Computed values

compound; symmetry; case; theory; result
triclinic Ba₃FeGe₅O₁₄; No. 1; -; PBE+U; "lattice constant a 5.415 Å; lattice constant b 8.589 Å; lattice constant c 8.608 Å"
orthorhombic Ni₂AuIn₃; No. 66; at a pressure of 5 GPa; LDA; density of states within about 0.4 eV of the Fermi level 0.428 states/eV per atom
cubic neodymium cobalt oxide; No. 221; -; PBEsol; energy of formation -2.21 eV per atom
layered perovskite LiLaNb₂O₇; No. 119; -; SevenNet-l3i5 (machine-learned potential); energy of formation -2.74 eV per atom